First-principles data

Crystal, Space group, System, Functional, Result
Hf2Pt9Ga, P4/mmm, "neutral Hf vacancy, 24-atom cell, from the pure elements", PBEsol, formation enthalpy 5.6 eV
Zr3RuZn2, P-3m1, "(10-10) surface, 4.0 Å film", r2SCAN, ⟨dNN⟩ 2.769 Å; film thickness measured between the outermost atomic centers 2.576 Å; closest atom–atom distance 2.754 Å
In4AlP2Sb3, Cm, "(010) surface plane, 4.4 Å thick layer", HSE06, electron affinity (EA) 3.5 eV
Sr2Rh4ZnSn3, P-4m2, "neutral Sn vacancy (4-fold site), 30-atom cell", r2SCAN, mean radial displacement of the defect's first coordination shell (positive outward) -0.169 Å; maximum displacement of a host atom from its unrelaxed position 0.172 Å